Compound & Space group & Case & Theory & Calculated band gap [eV] \\
\hline
WNbSi$_4$ & I4$_1$/amd, #141 & (001) face, film thickness 12.0 Å & DFT-r2SCAN & 0.00 \\